DFT results

compound & symmetry & functional & remark & result \\
\hline
MgCrTiP$_{3}$O$_{12}$ & R3c, #161 & r2SCAN+U & - & average atomic basin volume of magnesium from Bader analysis 5.2 Å3; average atomic basin volume of chromium from Bader analysis 7.5 Å3; average atomic basin volume of titanium from Bader analysis 6.8 Å3; average atomic basin volume of phosphorus from Bader analysis 2.8 Å3; average atomic basin volume of oxygen from Bader analysis 15.3 Å3 \\
Ga$_{4}$Ta$_{2}$Zr & I4/mmm, #139 & r²SCAN & - & unscreened Drude plasma frequency ħω_p 2.59 eV; minimum unscreened plasma energy over polarizations 2.49 eV; position of the lowest plasmon resonance 16.95 eV; solar-weighted absorptance of an optically thick sample 45 %; light transmittance τ$_{v}$ of a 10 nm layer 25 %; width of the hyperbolic region 0.00 eV \\
GaZnRh$_{2}$ & P4/mmm, #123 & r²SCAN & metallic, and in good metals electrons carry most of the heat & Pugh's ductility index (B/G) 2.18; longitudinal speed of sound 5.60 km s⁻¹; transverse wave speed c$_{T}$ 2.99 km s⁻¹; average acoustic velocity 3.34 km s⁻¹; Debye temperature θ$_{D}$ 419 K; κ$_{L}$,min 1.1 W/mK \\
AlScY$_{2}$ & Imm2, #44 & r²SCAN & - & intensity reflection coefficient at 450 nm 53 %; intensity reflection coefficient at 550 nm 54 %; intensity reflection coefficient at 633 nm 52 %; intensity reflection coefficient at 650 nm 53 % \\
Sm$_{2}$PmLi$_{3}$Te$_{6}$ & C2/m, #12 & r2SCAN+rVV10 & 4f levels left out & energy above hull (E$_{hull}$) 0.0 meV/atom; density 5.78 g/cc; formation enthalpy with spin-orbit coupling -1.518 eV atom⁻¹ \\
Pt$_{2}$ZnO$_{6}$ & P$\bar{3}$1m, #162 & r²SCAN & - & intraband plasma frequency 1.55 eV; root-mean-square Fermi velocity 1.75 ×10⁵ m/s; ρ$_{0λ}$ product 37.3 ×10⁻¹⁶ Ω m²; smallest principal plasma frequency 1.32 eV; ħω_p (max) 1.92 eV; ρ$_{0λ}$ along the best axis 24.2 ×10⁻¹⁶ Ω m² \\
CuBaBS$_{3}$ & C2/m, #12 & r²SCAN & - & elastic constant C$_{44}$ 2.6 GPa; elastic constant C$_{55}$ 7.0 GPa; elastic constant C$_{66}$ 18.6 GPa; elastic constant C$_{15}$ -3.3 GPa; elastic constant C$_{25}$ 0.0 GPa; elastic constant C$_{35}$ -8.1 GPa \\
Tl$_{3}$Ac & Pm$\bar{3}$m, #221 & r²SCAN & - & shortest Ac–Tl bond length 3.52 Å \\